{"compound": "triclinic RbNa2AgF8 (rubidium sodium silver fluoride)", "space_group": "P-1", "method": "DFT (r2SCAN)", "first-neighbor distance r(Ag–F) [angstrom]": 1.92, "nearest-neighbour F–F distance [angstrom]": 1.94, "first-neighbor distance r(Na–F) [angstrom]": 2.27, "first-neighbor distance r(Rb–F) [angstrom]": 2.81}
{"compound": "tetragonal Ba2IrAu3Sn4 intermetallic", "space_group": "P-4m2", "method": "DFT (r2SCAN)", "first-neighbor distance r(Au–Sn) [angstrom]": 2.71, "first-neighbor distance r(Ir–Sn) [angstrom]": 2.71, "first-neighbor distance r(Ba–Ir) [angstrom]": 3.61}
{"compound": "orthorhombic La6In5Sn intermetallic", "space_group": "Immm", "method": "DFT (r2SCAN)", "first-neighbor distance r(La–In) [angstrom]": 3.38, "first-neighbor distance r(La–Sn) [angstrom]": 3.38}
{"compound": "orthorhombic Y2ZrCo2 intermetallic", "space_group": "Immm", "method": "DFT (r2SCAN)", "nearest-neighbour Co–Co distance [angstrom]": 2.28, "first-neighbor distance r(Zr–Co) [angstrom]": 2.57, "first-neighbor distance r(Y–Co) [angstrom]": 2.90}
{"compound": "tetragonal TiVBi intermetallic", "space_group": "I4/mmm", "method": "r²SCAN+rVV10", "first-neighbor distance r(Ti–V) [angstrom]": 2.65, "first-neighbor distance r(Ti–Bi) [angstrom]": 3.00}
{"compound": "La2Ga2Al", "space_group": "C2/m", "method": "DFT (r2SCAN)", "first-neighbor distance r(Ga–Al) [angstrom]": 2.64, "first-neighbor distance r(La–Ga) [angstrom]": 3.19}
{"compound": "tetragonal BaYZn2 intermetallic", "space_group": "P4/mmm", "method": "DFT (r2SCAN)", "nearest-neighbour Zn–Zn distance [angstrom]": 2.93, "first-neighbor distance r(Y–Zn) [angstrom]": 3.04, "first-neighbor distance r(Ba–Zn) [angstrom]": 3.58}
{"compound": "BaAg2SnSb2", "space_group": "P-3m1", "method": "r²SCAN+rVV10", "first-neighbor distance r(Ag–Sb) [angstrom]": 2.84, "first-neighbor distance r(Ag–Sn) [angstrom]": 3.16, "first-neighbor distance r(Ba–Sb) [angstrom]": 3.52}